Computed values

formula	space group	method	result
intermetallic RhAg<sub>7</sub>	Fm-3m, cubic	DFT-r2SCAN	orbital-resolved DOS at E<sub>F</sub> for Rh 4d (eV⁻¹ per Rh atom) 1.03; orbital-resolved DOS at E<sub>F</sub> for Ag 4d (eV⁻¹ per Ag atom) 0.059
Br6 Cl1 Nb3 S1	P3m1, trigonal	r2SCAN+rVV10	d<sub>NN</sub>(Nb–S) 2.39 Å; d<sub>NN</sub>(Nb–Br) 2.55 Å; d<sub>NN</sub>(Nb–Cl) 2.71 Å
rubidium cerium scandium selenide (Rb<sub>3</sub>CeSc<sub>2</sub>Se<sub>6</sub>)	C2/m, monoclinic	r2SCAN+rVV10	electron effective mass 0.86 mₑ
lanthanum yttrium aluminum oxide (LaY<sub>2</sub>AlO)	P4/mmm, tetragonal	DFT-r2SCAN	incompressibility 80 GPa
potassium silver magnesium fluoride (KAg<sub>3</sub>Mg<sub>4</sub>F<sub>12</sub>)	Im-3, cubic	DFT-r2SCAN	energy offset between the first and second valence bands 0.00 eV
barium palladium silver germanide (Ba<sub>2</sub>Pd<sub>3</sub>AgGe<sub>4</sub>)	P-4m2, tetragonal	DFT-r2SCAN	shear modulus 29.2 GPa; E 78.0 GPa; Poisson's ratio σ 0.33; crystal density 7.66 g/cm^3; bulk modulus B 78.1 GPa; universal elastic anisotropy index 0.83
C<sub>14</sub>H<sub>14</sub>CuN<sub>2</sub>O<sub>6</sub>	P-1, triclinic	r2SCAN+rVV10	d<sub>NN</sub>(H–O) 0.98 Å; d<sub>NN</sub>(H–C) 1.08 Å; d<sub>NN</sub>(C–O) 1.24 Å; d<sub>NN</sub>(N–C) 1.34 Å; distance between nearest carbon atoms 1.39 Å; d<sub>NN</sub>(N–Cu) 1.98 Å
LaScAu2	P4/mmm	DFT-r2SCAN	average net Bader charge per La atom 1.35 e; average net Bader charge per Sc atom 1.67 e; average net Bader charge per Au atom -1.51 e